optB88-vdW//r2SCAN+rVV10 predicts that the reaction BuSH → SBu* + H* (by S-H scission, opening one of the surface's Si-Si bonds; BuSH = butanethiol) on Si(100)-(2×1) with Cl-Si-Si-Cl surface dimers (one Cl per dimer atom) (1.18 nm² periodic slab model) (remark: r2SCAN+rVV10 missed its lab check on barriers) has a reaction barrier from the adsorbed state of 1.49 eV and a TS energy relative to separated reactants of 1.02 eV. r2SCAN+rVV10 predicts that the reaction Hf-O-H* + SiMe3(NMe2) → Hf-O-SiMe3* + HNMe2 (next cycle's ligand exchange; following O-H* + HfCl4 → O-HfCl3* + HCl and then O-HfCl3* + H2O → O-HfCl2(OH)* + HCl and then O-HfCl2(OH)* + H2O → O-HfCl(OH)2* + HCl and then O-HfCl(OH)2* + H2O → O-Hf(OH)3* + HCl; the grafted Hf is bonded to one O and one OH of the surface) on α-cristobalite SiO2(101) terminated by 4.9 non-geminal single silanol groups per nm² (1.63 nm² simulation cell) (remark: this method missed its lab check on barriers; the barrier may be largely the molecule's release from another site) has an energy barrier measured from the adsorbed state of 0.70 eV, a transition state energy with respect to the isolated reactants of -0.30 eV, a reverse activation barrier measured from the adsorbed final state of 1.07 eV and an overall barrier height, largest energy difference between any state and a later, higher one, counting desorption of 0.70 eV. r2SCAN+rVV10 predicts that the reaction SiHCl(g) → SiHCl* (addition to dangling bonds; the Si atom bridges the two sites) at the two atoms of one dimer (bare Ge and bare Ge) on 2×1-reconstructed Si(001), otherwise H-terminated (2.36 nm² simulation cell) (remark: this method missed its lab check on barriers; a barrierless path may exist) has an energy barrier measured from the adsorbed state of 0.16 eV and a transition state energy with respect to the isolated reactants of -1.82 eV. optB88-vdW//r2SCAN+rVV10 gives the reaction N-H* + Ru(acac)3 → N-Ru(acac)2* + Hacac (Ru(acac)3 = tris(acetylacetonato)ruthenium) at a full inhibitor layer of acetic acid (bound by AcOH + NH2* → C2H3O2* + NH3; 4.3 per nm²) on non-crystalline Si3N4 with 4.3 surface NH2 and 4.3 surface NH per square nanometer (1.16 nm² periodic slab model) (remark: not checked against measurements; crowded by its periodic images; from a constrained structure, not a true saddle; its edge-sharing tetrahedra may be unusually reactive; one patch of a glass that a learned potential made; the slab has a lower form) a reaction barrier from the adsorbed state of 3.86 eV. r2SCAN+rVV10 gives the reaction Si2H6(g) + H* → SiH3* + SiH4(g) (exchange with a surface group; the two bonds swap partners) at a surface Ge atom on Ge(001)-2x1:H (2.56 nm² simulation cell) (remark: not checked against measurements) an energy barrier measured from the adsorbed state of 2.22 eV, a transition state energy with respect to the isolated reactants of 1.85 eV, a reverse activation barrier measured from the adsorbed final state of 2.45 eV and an overall barrier height, largest energy difference between any state and a later, higher one, counting desorption of 2.22 eV.